Computed values

When a Co_Ge center in α-PbO2-type germania (Pbcn) (1 in 8) is calculated with GAM, the computed widest DOS gap near the Fermi level E_F is 1.281 eV and the computed E_LUMO − E_HOMO is 0.192 eV. Measurements on undoped GeO2 (rutile, P42/mnm) find a band gap of 4.68 eV. We ran HSEsol on Bi substituting for V in SrVO3 (P21/m) (1 in 6) (remark: doubtful) and found that its computed widest DOS gap near the Fermi level E_F is 1.832 eV.